According to r2SCAN, Zr2CN (space group P4/mmm) has an orbital-resolved DOS at E_F for Zr 4d (eV⁻¹ per Zr atom) of 0.33, an orbital-resolved DOS at E_F for C 2p (eV⁻¹ per C atom) of 0.14 and an orbital-resolved DOS at E_F for N 2p (eV⁻¹ per N atom) of 0.096.

According to r2SCAN, Ga6ScY (space group P-6m2) has a calculated energy band gap of 0.00 eV.

At the r2SCAN level, FeTa2B2 (space group Cmmm) shows an average volume per atom of 11.3 A^3/atom.

According to r2SCAN, La2ZnGa (space group P4/mmm) has a wavelength of the dip in reflectivity of 620 nm and a reflectance at the dip of 58 %.

At the r2SCAN level, Ga4InPd3Ba2 (space group P-4m2) shows an orbital-resolved DOS at E_F for Ba 5d (eV⁻¹ per Ba atom) of 0.74, an orbital-resolved DOS at E_F for Pd 4d (eV⁻¹ per Pd atom) of 0.30, an orbital-resolved DOS at E_F for In 5s (eV⁻¹ per In atom) of 0.025, an orbital-resolved DOS at E_F for In 5p (eV⁻¹ per In atom) of 0.39, an orbital-resolved DOS at E_F for Ga 4s (eV⁻¹ per Ga atom) of 0.055 and an orbital-resolved DOS at E_F for Ga 4p (eV⁻¹ per Ga atom) of 0.84.

According to r2SCAN, Pt5GeSb (space group P4/mmm) has a G of 28.4 GPa, a Young's modulus (Y) of 81.4 GPa, a lateral contraction ratio ν of 0.43, a mass per unit volume of 16.4 g/cm^3, a bulk modulus (K) of 197 GPa and a universal anisotropy factor A_U of 4.5.

According to r2SCAN, Zn4CuPt2Ba (space group R-3m) has an electron occupation of the 3d subshell per zinc atom of 10 and an occupied Zn 3d band center relative to the Fermi level of -7.47 eV.

According to HSE06, Mn6OF11 (space group Amm2) has a calculated energy gap for one spin direction of 4.89 eV.

At the HSE06 level, Sb2Si3O9 (space group P63/m) shows a calculated energy band gap of 5.49 eV.

At the HSE06 level, WV4S8 (space group P63/mmc) shows a calculated minimum direct band gap of 0.48 eV.

According to r2SCAN, TlPtH4 (space group C2/c) has an ω_p of 1.81 eV, a √⟨v_F²⟩ of 6.58 ×10⁵ m/s, a figure of merit ρ_0λ of 109 ×10⁻¹⁶ Ω m², a smallest intraband plasma frequency of 0.75 eV, a Drude plasma energy (maximum over directions) of 2.92 eV and a resistivity scaling figure of merit ρλ for the best axis of 44.4 ×10⁻¹⁶ Ω m².

At the r2SCAN level, Pt3Sm2Ge5 (space group Ibam) shows an absorptive part of the interband relative permittivity at 0.5 eV of 56, an absorptive part of the interband relative permittivity at 0.75 eV of 39, an absorptive part of the interband relative permittivity at 1 eV of 33, an absorptive part of the interband relative permittivity at 1.25 eV of 28, an absorptive part of the interband relative permittivity at 1.5 eV of 26 and an absorptive part of the interband relative permittivity at 2 eV of 18.

According to r2SCAN, Pu2NiBaS4 (space group Cmcm) has an orbital-resolved DOS at E_F for Ba 5d (eV⁻¹ per Ba atom) of 0.021, an orbital-resolved DOS at E_F for Ni 3d (eV⁻¹ per Ni atom) of 0.097, an orbital-resolved DOS at E_F for Pu 6d (eV⁻¹ per Pu atom) of 0.033, an orbital-resolved DOS at E_F for Pu 5f (eV⁻¹ per Pu atom) of 0.33 and an orbital-resolved DOS at E_F for S 3p (eV⁻¹ per S atom) of 0.012.

According to r2SCAN, MgCu2Na2Se4 (space group C2/m) has a shortest Cu–Se bond length of 2.42 angstrom, a shortest Mg–Se bond length of 2.67 angstrom and a shortest Na–Se bond length of 3.07 angstrom.

At the r2SCAN level, Pd2Y2Ge3 (space group Cmcm) shows a real part ε_1 of the complex permittivity for 633 nm light of 8.4 and an imaginary permittivity ε″ at 633 nm of 18.

According to r2SCAN, Zn12AgMg16 (space group Cm) has a ρλ along the worst axis of 20.4 ×10⁻¹⁶ Ω m².